Simulation summary

When hexagonal tungsten carbide (+0.5% biaxial strain in the (0001) plane) is calculated with PET-OMat-S (machine-learned potential), the E_strain is 1.345 meV atom⁻¹ and the mean in-plane stress (negative in compression) is 4.039 GPa.
We ran SevenNet-0 (machine-learned potential) on CdScInO4 (R3m, #160) (+3% uniaxial strain along [0001]) and found that its E_strain is 6.070 meV atom⁻¹ and its uniaxial stress (tension positive) is 4.596 GPa.
When Al3PAs2 (Imm2, #44) (-2% uniaxial strain along [010]) is calculated with PET-OMAD-S (machine-learned potential), the E_strain is 2.837 meV atom⁻¹ and the uniaxial stress (tension positive) is -2.080 GPa.
When GeHf5N8 (I-4, #82) (+1% biaxial strain in the (001) plane) is calculated with PET-OMat-S (machine-learned potential), the E_strain is 2.094 meV atom⁻¹ and the mean in-plane stress (negative in compression) is 2.457 GPa.